Compound	Symmetry	Case	Theory	Result
CsO	Cmce, No. 64	P(O) center, on 1 of 16 sublattice sites	r2SCAN+rVV10	total magnetization of the cell 1 μ_B; largest single-site spin moment (m_max) 0.168 μ_B
ScNiAl2	Cmcm, No. 63	(001) slab, 13.3 Å thin film	DFT-HSE06	WF 3.98 eV
Cd3ZnTeSe3	Cm, No. 8	-	PET-OMat-S (machine-learned potential)	transverse sound velocity v_t of the polycrystalline aggregate 1.796 km/s; elastic-constant Debye temperature T_D 193.5 K
Co4PdNi	P-6m2, No. 187	(11-20) slab, 5.1 Å thin film	DFT-HSE06	calculated bandgap energy 0.00 eV
NpTe	Fm-3m	(110) surface, 10.8 Å film	DFT-r2SCAN	spin polarisation of the electronic states near the Fermi level 61.66 %; largest single-site spin moment (m_max) 4.365 μ_B
ZrAgZn2	P4/mmm, No. 123	Cu(Zn) center, on 1 of 16 sublattice sites	DFT-HSE06	ΔE_sub 0.45 eV
Rh6NiAl5	Cmmm	(010) surface, 18.8 Å film	DFT (LDA)	mean density of states in a window of roughly ±0.2 eV centred on E_F 0.718 states/eV per atom; spin polarisation of the electronic states near the Fermi level -28.28 %; largest single-site spin moment (m_max) 0.486 μ_B
YBiV2O8	I-4m2, No. 119	(100) slab, 3.6 Å thin film	DFT (LDA)	electron affinity 4.14 eV
Li2Sb	P31c, No. 159	Cu(Li) center (13-fold site), on 1 of 36 sublattice sites	DFT-HSE06	calculated electronic gap between occupied and empty levels 0.000 eV
HfTiTa2Cr2	C2/m, No. 12	-	DFT-PBEsol	calculated bandgap energy 0.00 eV
KLiPdCl6	P312, No. 149	neutral Cl(i) center, 27-atom cell, chemical potentials of the pure elements	DFT-r2SCAN	E_f 0.80 eV
Cr2Nb2C3Si	P3m1, No. 156	Mn(Cr) center (site 2 of 4), 8.33% Mn-doped	DFT-r2SCAN	a 3.084 angstrom; lattice parameter c 22.23 angstrom; average bond length at the dopant site (6 nearest neighbors) 2.138 angstrom; volumetric strain based on volume per atom -0.043 %